Computed values

According to DFT (r2SCAN), BiIn2RuO8 in Cmmm has a maximum sphere-projected spin moment of 0.55 μ_B.
At the DFT (r2SCAN) level, LaFe₂Al₅ in Immm, No. 71 shows a maximum sphere-projected spin moment of 2.12 μ_B.